Within HSE06 hybrid DFT, V_As with 2 H added near the interface of Al2O3 on Ga-terminated GaAs(001) (1.7 Å inside GaAs from interface 1, the cation-terminated top GaAs (001) surface capped by Al2O3) (remark: one site in one model; shallow levels aren't counted; includes a wider rearrangement of the stack) is found to have a q(EF = E_VBM), GaAs of 1 e and a thermodynamically stable charge state at EF = E_CBM in GaAs of -1 e.
Within r²SCAN+rVV10 on rescaled PBEsol geometries, the ledge along [1-10] on the (110)-oriented surface of WSi2 (C11b-type, (3 3 -2) vicinal surface, terrace width 11.7 Å, unreconstructed one-layer-high step, edge termination most stable in PBEsol at mid-range μ, lowest-coordinated Si with CN = 5, non-stoichiometric with +1 Si per period beyond bulk and terrace content) (remark: this method missed its lab check; not converged with the slab's thickness or the k-mesh; the unreconstructed terrace may be unstable against steps) is found to have a step-edge formation energy per repeat (Δμ at the centre of the window between the elemental limits) of -18 meV.